Calculated properties

Task: estimate the DFT-HSE06 result for Ba2LaZnSe5 (space group Cmc2_1).
Answer: calculated band gap 0.92 eV

Q: What does DFT-HSE06 give for C7H8O2 (space group P21/c)?
A: The calculated band gap is 6.18 eV.

Task: estimate the DFT-HSE06 result for LuYS3 (space group Cmcm).
Answer: calculated band gap 1.57 eV

Task: estimate the DFT-r2SCAN result for Co3MnN4 (space group I-42m).
Answer: calculated band gap 0.00 eV